Simulation summary

| Compound | Space group | Theory | Calculated bandgap energy [eV] |
|---|---|---|---|
| cubic LiZrPtIn | F-43m, cubic | DD-r2SCANH | 1.5 |